Cu2ZnSiTe4 (I-4, #82), temperature: 300; r2SCAN meta-GGA; κ_L along the highest-κ direction at 300 K (r2SCAN, BTE): 7.78 W/m-K; Tr(κ_L)/3 of the isotopically pure material at 300 K (BTE, r2SCAN functional): 7.94 W/m-K; four-phonon scattering rate of heat-carrying phonons normalized to their total rate at 300 K (Boltzmann equation, r2SCAN functional): 14.0 %; cutoff MFP giving half of the total lattice thermal conductivity at 300 K by the BTE with the r2SCAN meta-GGA: 127.9 nm; a-axis lattice thermal conductivity at 300 K (r2SCAN, phonon BTE): 7.78 W/m-K; lattice thermal conductivity along the b axis at 300 K (BTE, r2SCAN): 7.78 W/m-K
Cu2CdSiTe2Se2 (Fmm2, #42); r2SCAN meta-GGA; κ_L along the highest-κ direction at 300 K (r2SCAN, BTE): 3.35 W/m-K
MgHg3S4 (I-42m, #121), temperature: 300; r2SCAN meta-GGA; κ_L along the highest-κ direction at 300 K (r2SCAN, BTE): 0.59 W/m-K; Tr(κ_L)/3 of the isotopically pure material at 300 K (BTE, r2SCAN functional): 0.57 W/m-K; four-phonon scattering rate of heat-carrying phonons normalized to their total rate at 300 K (Boltzmann equation, r2SCAN functional): 48.0 %; cutoff MFP giving half of the total lattice thermal conductivity at 300 K by the BTE with the r2SCAN meta-GGA: 12.2 nm; a-axis lattice thermal conductivity at 300 K (r2SCAN, phonon BTE): 0.59 W/m-K; lattice thermal conductivity along the b axis at 300 K (BTE, r2SCAN): 0.59 W/m-K
Cu2TiSe3 (C2/m); r2SCAN meta-GGA; κ_L along the highest-κ direction at 300 K (r2SCAN, BTE): 2.87 W/m-K